Computed values

With GGA-PBEsol, we obtain for In2Ga2BAs5 in Cm (under uniaxial strain of +2% in the [100] direction, other dimensions fixed) a calculated band gap of 0.00 eV.
Calculations on ZrCo7 in Fm-3m with GGA-PBEsol yield a net magnetic moment of 1.08 μB/atom.